Calculations on β-tridymite O2Si (-2% uniaxial strain along [1-100]) with DFT-PBEsol yield a strain-induced change in total energy of 3.139 meV atom⁻¹ and a σ (uniaxial, tension positive) of -2.933 GPa.

Calculations on MgZnO2 [P-6m2] (+1.6% uniaxial strain along [0001], other dimensions held) with PET-OMAD-S (machine-learned potential) yield a strain-induced change in total energy of 1.878 meV atom⁻¹ and a σ (uniaxial, tension positive) of 3.241 GPa.

Calculations on h-BN (+3% uniaxial strain along [1-100], other dimensions held) with optB88-vdW yield a strain-induced change in total energy of 20.78 meV atom⁻¹ and a σ (uniaxial, tension positive) of 24.55 GPa.

With Stillinger-Weber (force field), we obtain for Zn3S2Se [Cc] (-2.4% uniaxial strain along [100]) a strain-induced change in total energy of 3.656 meV atom⁻¹ and a σ (uniaxial, tension positive) of -2.281 GPa.

Calculations on BiSbSTe2 [Cm] (+0.8% biaxial strain in the (100) plane) with PET-OMat-S+D3(BJ) (machine-learned potential) yield a strain-induced change in total energy of 0.665 meV atom⁻¹ and an average in-plane stress (tensile positive) of 0.448 GPa.

Calculations on orthorhombic O3PbZr [No. 38] (+1% biaxial strain in the (010) plane, other dimensions held) with DFT-PBEsol yield a strain-induced change in total energy of 2.215 meV atom⁻¹ and an average in-plane stress (tensile positive) of 2.805 GPa.

With PBE+D4, we obtain for orthorhombic Cd2Hg2SSeTe2 [No. 25] (-2.25% biaxial strain in the (010) plane, other dimensions held) a strain-induced change in total energy of 10.64 meV atom⁻¹ and an average in-plane stress (tensile positive) of -2.556 GPa.

With PET-OMat-S (machine-learned potential), we obtain for monoclinic GeS2Se2Si [No. 5] (+1% uniaxial strain along [001], other dimensions held) (remark: doubtful: it relaxed to a cell whose proportions differ from the given one's by over 8%) a strain-induced change in total energy of 0.298 meV atom⁻¹ and a σ (uniaxial, tension positive) of 0.370 GPa.